1. orthorhombic SiGe (Pmma, #51): r2SCAN calculated smallest direct gap 0.794 eV
2. zinc blende ZnS (F-43m, #216), (001) biaxial strain, ε = +2.4%: GW (G₀W₀@PBE) calculated smallest direct gap 3.129 eV [measured: unstrained ZnS (cubic, F-43m): band gap 3.8 eV (single crystal)]